First-principles data

reaction AlH3(N(CH3)3)* → AlH3* + N(CH3)3* on Al-terminated γ-TiAl(110) precovered with 3.7 N(CH3)2 per nm², 1.37 nm² of surface per periodic cell; r2SCAN+rVV10//rev-vdW-DF2 (remark: the same calculation in rev-vdW-DF2 missed its lab check on clean surfaces' barriers; the layer rearranges into a higher form than its reference, and a lower one may exist; an adsorbed state may be short-lived; the barrier may be far too high, as the path may not begin at the reactant's lowest pose; the barrier may be far too high, as the top wasn't joined to the reactant; no saddle, as the path falls straight to the products; the slab's lower magnetic state isn't used); energy of the proposed path's top above the adsorbed reactant 0.66 eV
bond scission in adsorbed SiClI yielding SiCl* + I* on the Si/Ti-terminated (131) plane of the C54 polymorph of TiSi2 (Miller indices for a < b < c); r2SCAN+rVV10//rev-vdW-DF2 (remark: the same calculation in rev-vdW-DF2 missed its lab check; no saddle was found on the path; further bonds break past the saddle); energy of the proposed path's top above the adsorbed reactant 0.00 eV
Mo(PF3)2* → Mo(PF3)* + PF3* on the Mo/Si-terminated tetragonal MoSi2(110) surface; optB88-vdW//rev-vdW-DF2 (remark: the same calculation in rev-vdW-DF2 missed its lab check; a ligand is bound by another atom than usual; no saddle was found on the path); energy of the proposed path's top above the adsorbed reactant 0.17 eV
RuO4* → RuO3* + O* on CsCl-type RuSi(110), Ru/Si termination, 7.2 CH3 per nm² precoverage, 0.97 nm² of surface per periodic cell; RPBE//rev-vdW-DF2 (remark: the surface itself rearranges; an adsorbed state may be short-lived; no saddle, and the path may rise further); energy of the proposed path's top above the adsorbed reactant 0.32 eV
MoO2(acac)2* → MoO(acac)2* + O* step on the (110) facet of Mo with a preadsorbed Al layer of 14.3 per nm², 1.75 nm² cell, acac: acetylacetonate; optB88-vdW//rev-vdW-DF2 (remark: the same calculation in rev-vdW-DF2 missed its lab check on clean surfaces' barriers; no saddle, as the path falls straight to the products); energy of the proposed path's top above the adsorbed reactant 0.14 eV; energy of the proposed path's top relative to the gas-phase reactant -5.26 eV
reaction Cu(hfac)(cod)* → Cu(cod)* + hfac* on Al-terminated θ-CuAl2(001) precovered with 1.6 CH3CH(CH2)CH3 per nm², 1.83 nm² cell, cod: 1,5-cyclooctadiene, hfac: hexafluoroacetylacetonate; rev-vdW-DF2 (remark: this method missed its lab check on clean surfaces' barriers; the surface itself rearranges; an adsorbed state may be short-lived; it may split as it lands; the layer has a lower arrangement that the search missed; the layer rearranges into a lower form than its reference; no saddle was found on the path); energy of the proposed path's top above the adsorbed reactant 0.02 eV
the reaction N2O* → N2* + O* on Rh(111) precovered with 3.0 CH2CHCH2 per nm², 1.01 nm² cell; r2SCAN+rVV10//rev-vdW-DF2 (remark: the same calculation in rev-vdW-DF2 missed its lab check on clean surfaces' barriers; no saddle was found on the path; the slab's lower magnetic state isn't used); energy of the proposed path's top above the adsorbed reactant 0.00 eV; energy of the proposed path's top above the separately adsorbed products 2.52 eV; energy of the proposed path's top relative to the gas-phase reactant -0.95 eV; energy of the proposed path's top less that on the clean surface, both relative to the gas -0.39 eV
the reaction SiH2I2* → SiH2I* + I* on Si-terminated tetragonal WSi2(112) precovered with 8.0 Cl per nm², 1.24 nm² cell; r2SCAN+rVV10//rev-vdW-DF2 (remark: the same calculation in rev-vdW-DF2 missed its lab check on clean surfaces' barriers; the surface itself rearranges; the layer rearranges into a lower form than its reference; the layer has a lower arrangement that the search missed; counts from the reactant's rearranged layer; the top may be too high, as its layer is in a higher form than the reactant's; may include a further rebuilding of the surface; no saddle, and the path may rise further); energy of the proposed path's top above the adsorbed reactant 2.80 eV